| compound | symmetry | system | functional | remark | result |
|---|---|---|---|---|---|
| Al2B3N4As | Cm | - | LDA | - | density of states within about 0.2 eV of the Fermi level 0.083 states/eV per atom |
| PtAu | Pm-3m | - | rSCAN | - | density of states within about 0.2 eV of the Fermi level 0.776 states/eV per atom; mean Fermi velocity 4.521 10⁵ m/s; energy relative to the CuPt type structure 94.55 meV/atom |
| CV2 | P-3m1 | +0.75% biaxial strain in the (0001) plane | PBE | - | density of states within about 0.2 eV of the Fermi level 0.536 states/eV per atom; mean Fermi velocity 2.167 10⁵ m/s |
| W3Re | P2/m | under biaxial strain of -1% in the (001) plane | r2SCAN | - | density of states within about 0.2 eV of the Fermi level 0.643 states/eV per atom; mean Fermi velocity 6.542 10⁵ m/s |
| Rh2Pt | R32 | - | WC | - | density of states within about 0.2 eV of the Fermi level 1.965 states/eV per atom |
| TaNbCN | P3m1 | under biaxial strain of +1.2% in the (0001) plane | r²SCAN+rVV10 | - | density of states within about 0.2 eV of the Fermi level 0.577 states/eV per atom |
| TiWAl | Fmm2 | -2.4% uniaxial strain along [010] | LDA | - | density of states within about 0.2 eV of the Fermi level 0.836 states/eV per atom |
| rock-salt CdTe | Fm-3m | - | optB86b-vdW | - | density of states within about 0.2 eV of the Fermi level 0.432 states/eV per atom; mean Fermi velocity 5.855 10⁵ m/s |
| Ta2Nb3N5 | C2/m | external pressure of 8 GPa | r²SCAN+rVV10 | - | density of states within about 0.2 eV of the Fermi level 0.369 states/eV per atom |
| Re3B | Cmcm | -2.25% biaxial strain in the (001) plane, other dimensions held | LDA | - | density of states within about 0.2 eV of the Fermi level 0.536 states/eV per atom; energy relative to the unstrained cell 38.55 meV/atom; mean in-plane stress, positive in tension -23.78 GPa |
| L10 PtZn | P4/mmm | - | PBE | - | density of states within about 0.2 eV of the Fermi level 0.229 states/eV per atom; mean Fermi velocity 10.79 10⁵ m/s |
| ZrVS2Se2 | P-3m1 | - | PBE+D3(BJ) | - | density of states within about 0.2 eV of the Fermi level 0.422 states/eV per atom; spin polarisation near the Fermi level 63.22 %; largest spin moment on one atom 1.192 μB |
| Ir2Pd2AlAs | P4mm | - | PBE | - | density of states within about 0.2 eV of the Fermi level 0.560 states/eV per atom |
| HfRuMoN3 | I4mm | external pressure of 16 GPa | PBEsol | - | density of states within about 0.2 eV of the Fermi level 0.645 states/eV per atom |
| cubic Laves phase MgZn2 | - | relaxed from the R32 structure | PBE | - | density of states within about 0.2 eV of the Fermi level 0.231 states/eV per atom |
| CaAl2Ge2 | P-3m1 | - | LAK | - | density of states within about 0.2 eV of the Fermi level 0.042 states/eV per atom |
| Mn4N | P-43m | - | rSCAN | - | density of states within about 0.2 eV of the Fermi level 1.156 states/eV per atom |
| Sn2GeSi | Pmm2 | - | PBEsol+SOC | - | density of states within about 0.2 eV of the Fermi level 0.068 states/eV per atom |
| Pt2RuNiSi4 | Pm | external pressure of 12 GPa | r2SCAN | - | density of states within about 0.2 eV of the Fermi level 0.302 states/eV per atom |
| Heusler FeCo2In | - | - | PBE | doubtful | density of states within about 0.2 eV of the Fermi level 0.343 states/eV per atom; spin polarisation near the Fermi level 19.25 % |
| InGa3N2As2 | Pm | +1.5% biaxial strain in the (001) plane | PBEsol | - | density of states within about 0.2 eV of the Fermi level 0.110 states/eV per atom; energy relative to the unstrained cell 4.277 meV/atom; mean in-plane stress, positive in tension 2.624 GPa |
| TaP | P-6m2 | -0.75% biaxial strain in the (11-20) plane | LDA (VWN) | - | density of states within about 0.2 eV of the Fermi level 0.161 states/eV per atom; mean Fermi velocity 4.109 10⁵ m/s |
| Pd3Ni3GeSi2 | P-6 | - | PBEsol | - | density of states within about 0.2 eV of the Fermi level 0.246 states/eV per atom |
| SrMnO3 | Pm-3m | external pressure of 4.5 GPa | rVV10 | - | density of states within about 0.2 eV of the Fermi level 0.384 states/eV per atom; spin polarisation near the Fermi level 88.90 %; shear modulus (Hill average) 117.5 GPa; Young's modulus (Hill average) 293.0 GPa; elastic constant C11 344.2 GPa; elastic constant C12 117.0 GPa |